Calculations on a (110)-oriented surface of monoclinic BaPt₂Sb₂ [C2/m] (4.8 Å film) with r²SCAN yield a density of states within about 0.2 eV of the Fermi level of 0.497 states/eV per atom. Calculations on a slab model of the (100) surface of Al₂BP₃ (about 7 Å thick (on the ordered crystal's own axes), with Sb for the outermost P) with GGA-PBEsol yield an electron affinity of 4.8 eV.